Simulation summary

We ran r2SCAN+rVV10//rev-vdW-DF2 on cyclo[CH2CH2CH2CH2CH] adsorbed on N-terminated ε-TaN(10-11) (remark: the same calculation in rev-vdW-DF2 missed its lab check) and found that its formation energy (against CH4(g) and H2(g)) is 2.88 eV.
We ran optB88-vdW//rev-vdW-DF2 on SiCl2OCH(CH2N(CH3)2)(CH3) adsorbed on a silicon-terminated NiSi2(111) slab (remark: the same calculation in rev-vdW-DF2 missed its lab check) and found that its formation energy (against CH4(g), NH3(g), H2O(g), SiH4(g), HCl(g) and H2(g)) is 0.15 eV.
When CH3CH(CH3)NH adsorbed on Ni/Si-terminated NiSi(111) is calculated with optB88-vdW//rev-vdW-DF2 (remark: the same calculation in rev-vdW-DF2 missed its lab check), the formation energy (against CH4(g), NH3(g) and H2(g)) is 0.70 eV.
When interstitial F in amorphous In-Zn-O with an In/Zn atomic ratio of 2/1 (at a site where it rests at charge -1 as a fluoride ion, with F bonded to Zn at 2.01 Å, In at 2.24 Å, Fermi level at the conduction band minimum, against ½F2) is calculated with DD-PBE0 (remark: a learned potential made the glass; not checked against measurements; one site in one model), the formation energy (charge -1) is -3.67 eV.
When interstitial Cl in amorphous Ga-Zn-O with an Ga/Zn atomic ratio of 1/1 (at a site where it rests at charge -1 as a chloride ion, with Cl bonded to Zn at 2.49 Å, Zn at 2.54 Å, Zn at 2.54 Å, Zn at 2.66 Å, Fermi level at the conduction band minimum, against ½Cl2) is calculated with HSE06 (remark: a learned potential made the glass; not checked against measurements; one site in one model; includes a lasting rearrangement of the glass), the formation energy (charge -1) is -0.99 eV.
We ran r²SCAN on interstitial O in amorphous Ga-Zn oxide (Ga:Zn = 2:1) (at a site where it rests at charge 0 as a peroxide ion, with O bonded to Ga at 2.04 Å, Ga at 2.21 Å, and O bonded to Zn at 1.94 Å, Ga at 2.03 Å, Fermi level at the conduction band minimum, against ½O2) (remark: a learned potential made the glass; not checked against measurements, and a related check on crystals missed; one site in one model) and found that its formation energy (charge 0) is 0.97 eV and its formation energy (charge -2) is -1.99 eV.
When adsorbed CH2CHCHC on the Mo–Si-terminated t-MoSi2(110) surface (t = tetragonal) is calculated with optB88-vdW//rev-vdW-DF2 (remark: the same calculation in rev-vdW-DF2 missed its lab check), the formation energy (against CH4(g) and H2(g)) is 3.45 eV.
We ran r²SCAN on interstitial N2 in a-InGaZnO4 (cooling rate 270 K/ps) (at a site beside a void where it rests at charge 0 as an N2 molecule, with N bonded to no metal, and N bonded to no metal, Fermi level at the conduction band minimum, against N2 gas) (remark: a learned potential made the glass; not checked against measurements; without dispersion; one site in one model) and found that its formation energy (charge 0) is -0.05 eV.
We ran DD-PBE0 on the N_O defect in a-In-Ga-Zn-O with a cation ratio of In:Ga:Zn = 1:4:1 (at an O site originally bonded to Ga at 1.82 Å, Ga at 1.83 Å, Zn at 2.02 Å, Fermi level at the conduction band minimum, against ½N2 and ½O2) (remark: a learned potential made the glass; not checked against measurements, and a related check on crystals missed; one site in one model) and found that its formation energy (charge -1) is 3.36 eV.
We ran r²SCAN on a-In-Ga-Zn-O (In:Ga:Zn = 1:3:2) containing an F_i defect (at a site where it rests at charge -1 as a fluoride ion, with F bonded to Zn at 2.04 Å, Ga at 2.20 Å, In at 2.51 Å, Fermi level at the conduction band minimum, against ½F2) (remark: a learned potential made the glass; not checked against measurements; one site in one model; includes a lasting rearrangement of the glass) and found that its formation energy (charge -1) is -3.65 eV.
We ran DD-PBE0 on the N_O defect in a-In-Ga-Zn-O with a cation ratio of In:Ga:Zn = 4:2:3 (at an O site originally bonded to Zn at 1.94 Å, In at 2.12 Å, In at 2.24 Å, In at 2.28 Å, Fermi level at the conduction band minimum, against ½N2 and ½O2) (remark: a learned potential made the glass; not checked against measurements, and a related check on crystals missed; a single hole may be bound too weakly; one site in one model) and found that its formation energy (charge 0) is 4.83 eV.
When an interstitial N2 molecule in a-InZnO with In:Zn = 5:1 (at a site beside a void where it rests at charge 0 as an N2 molecule, with N bonded to no metal, and N bonded to no metal, Fermi level at the conduction band minimum, against N2 gas) is calculated with HSE06 (remark: a learned potential made the glass; not checked against measurements; without dispersion; one site in one model), the formation energy (charge 0) is 1.61 eV.
When the BBB adsorbate on the Al/Sc-terminated Al3Sc(111) facet is calculated with RPBE//rev-vdW-DF2 (remark: the same calculation in rev-vdW-DF2 missed its lab check), the formation energy (against BH3(g) and H2(g)) is -0.40 eV.
When interstitial H atom in the vicinity of the a-Al2O3/a-SiO2 interface (0.3 Å into the amorphous SiO2 from interface 2, bonded to 1 O at charge +1, bonded to 1 Al at charge -1, Fermi level at the VBM of amorphous Al2O3, against H2 molecules) is calculated with HSE06 (remark: one site in one model; the H stays a proton, with its electrons on the stack's own atoms; not checked against measurements), the formation energy (charge 0) is 1.94 eV.
When an O vacancy in the interfacial region of orthorhombic Hf0.5Zr0.5O2(100) on amorphous SiO2 (1.8 Å into the orthorhombic Hf0.5Zr0.5O2 from interface 2, at a site bonded to 1 Hf + 2 Zr, Fermi level at the VBM of orthorhombic Hf0.5Zr0.5O2, against O2 molecules) is calculated with r²SCAN (remark: one site in one model; not converged with the cell's size; not checked against measurements), the formation energy (charge +2) is 0.37 eV.
When the N_O defect in a-In-Ga-Zn-O with a cation ratio of In:Ga:Zn = 10:1:1 (at an O site originally bonded to Ga at 1.87 Å, In at 2.19 Å, In at 2.31 Å, Fermi level at the conduction band minimum, against ½N2 and ½O2) is calculated with HISS (remark: a learned potential made the glass; not checked against measurements, and a related check on crystals missed; one site in one model), the formation energy (charge +1) is 5.74 eV and the formation energy (charge -1) is 4.27 eV.